Computed values

monoclinic Lu$_6$O$_3$N$_2$ (space group C2/m) by DFT-PBEsol → density of states within about 0.4 eV of the Fermi level 0.318 states/eV per atom
Ta3TiC2Si2 (space group P3m1) by r2SCAN+SOC → volume 13.5 Å³/atom
hexagonal ferrous sulfide (space group P6$_3$/mmc) by hybrid DFT (HSE06) (remark: doubtful: a missing or small moment may come from starting with too little spin, or none) → formation energy -0.07 eV/atom; vs experiment: FeS (phase not stated): formation enthalpy -22.8 kcal/mol (298 K)
In6NP4As (space group P3m1) by DFT (LDA) (remark: doubtful: it includes the strain energy of another functional's geometry) → formation energy -0.10 eV/atom
cubic Nb$_6$GaPt (space group Pm-3) by DFT (r2SCAN) → density 9.909 g/cm³, mean distance to the nearest neighbour 2.633 Å, lattice constant a 5.165 Å, mean distance from the Pt site to its 12 nearest neighbours 2.880 Å
monoclinic PbHgSn$_2$SeS$_3$ (space group Cm) by PET-OMat-S (machine-learned potential) → volume 25.8 Å³/atom
tetragonal TiAuZn$_2$ (space group P4/mmm) by MACE-MPA-0 (machine-learned potential) → elastic constant C44 73.97 GPa, Poisson's ratio (Hill average) 0.328, longitudinal speed of sound in a polycrystal 4.292 km/s, transverse speed of sound in a polycrystal 2.173 km/s, elastic Debye temperature 287.8 K
MgCdO2 (space group P4/nmm) by SevenNet-l3i5 (machine-learned potential) → volume 11.9 Å³/atom